Hdmap adsorbed on Cu(111), Hdmap: 1-dimethylamino-2-propanol | rev-vdW-DF2 | nearest-neighbour N_ads–Cu_surf distance 2.28 angstrom | d(C–C) in the adsorbate 1.52 angstrom | d(C–O) in the adsorbate 1.43 angstrom | longest intra-adsorbate C-N bond length 1.49 angstrom
NEt3 adsorbed on bare Cu2O(111), molecularly adsorbed at 0.81 per nm² | r2SCAN+rVV10 | shortest interfacial N-Cu bond, adsorbate N to substrate Cu 1.98 angstrom | largest change in C-N bond length on adsorption 0.040 angstrom | largest change in C-H bond length on adsorption -0.014 angstrom